HSE06 on r²SCAN geometries run on amorphous InGaZnO4 of low density (4.75 g/cm³), O atom (bonded to 2 In and 1 Ga; 2.95 Å from the defect) at interstitial H (charge -1; as a hydroxyl; nearest metals Ga at 2.4 Å, Zn at 2.7 Å, In at 2.7 Å, In at 2.9 Å and Ga at 2.9 Å) (remark: such values missed their lab check; a learned potential made the glass; it may ionize in a larger cell; metals trap two of the electrons, and in HSE06 such forms are almost never as stable as charge +1; the sign means little, as η is near 1) finished: C_Q (e²qQ/h) of ¹⁷O = -4.53 MHz
LAK on r²SCAN geometries run on amorphous In-Ga-Zn oxide (In:Ga:Zn = 2:1:2), O atom (bonded to 2 In, 1 Ga and 1 Zn; to 2 In and 1 Ga without the defect; 3.84 Å from the defect) at interstitial H (charge -1; as a hydroxyl; nearest metals Ga at 2.3 Å, In at 2.4 Å, Zn at 2.7 Å, In at 2.7 Å and Zn at 2.8 Å) (remark: such values missed their lab check; a learned potential made the glass; it may ionize in a larger cell; metals trap two of the electrons, and in HSE06 such forms are almost never as stable as charge +1; the sign means little, as η is near 1) finished: C_Q (e²qQ/h) of ¹⁷O = -2.05 MHz
LAK on r²SCAN geometries run on amorphous indium zinc oxide with an atomic In:Zn ratio of 1:1, O atom (bonded to 2 In and 1 Zn; to 2 In and 2 Zn without the defect; 2.16 Å from the defect) at an O vacancy (charge +2; the missing O was bonded to 3 In; nearest metals In at 1.9 Å, In at 2.1 Å, In at 2.6 Å, Zn at 2.9 Å and Zn at 3.3 Å) (remark: such values missed their lab check; a learned potential made the glass) finished: C_Q (e²qQ/h) of ¹⁷O = 5.29 MHz